1. cobalt palladium selenide (CoPdSe4) (P2/m): r²SCAN+rVV10 interband ε2 (0.5 eV) 29, interband ε2 (0.75 eV) 34, interband ε2 (1 eV) 39, interband ε2 (1.25 eV) 27, interband ε2 (1.5 eV) 23, interband ε2 (2 eV) 24
2. Mg2Pd3Pt3 (Pmmm): r2SCAN meta-GGA width of hyperbolic range 0.00 eV, mean interband ε2 from 800 to 2500 nm 36
3. Y-Pd-In compound YPd6In (P4/mmm): r2SCAN meta-GGA mean Bader charge (Y) 1.73 e, mean Bader charge (Pd) -0.43 e, mean Bader charge (In) 0.83 e
4. SrYNi2Si4 (Amm2): r2SCAN meta-GGA plasma frequency 4.73 eV, rms Fermi velocity 6.51 ×10⁵ m/s, resistivity times mean free path 14.5 ×10⁻¹⁶ Ω m², lowest plasma frequency 3.37 eV, highest plasma frequency 5.64 eV, resistivity times mean free path along best axis 10.1 ×10⁻¹⁶ Ω m²
5. NaVF4 (P21/c): r²SCAN+U elastic constant (C44) 25.1 GPa, elastic constant (C55) 18.0 GPa, elastic constant (C66) 3.8 GPa, elastic constant (C15) 9.4 GPa, elastic constant (C25) 9.9 GPa, elastic constant (C35) -5.8 GPa
6. cesium calcium neptunium bromide (CsCaNpBr6) (P-31c): r²SCAN+rVV10 site moments (Np) 3.76 μB
7. C22H14Br2N2 (Pnc2): r²SCAN+rVV10 shifted to the HSE06 gap onset of direct absorption at 1 per μm 4.24 eV, calculated onset above band gap 0.11 eV, onset of direct absorption at 10 per μm 4.26 eV, direct absorption at 589 nm 0.00 per μm, efficiency of an ideal solar cell 0.5 μm thick by direct absorption 0.0 %
8. CaAgAs (Pnma): r2SCAN meta-GGA energy above hull 14 meV/atom, cohesive energy 3.50 eV/atom, density 5.75 g/cm³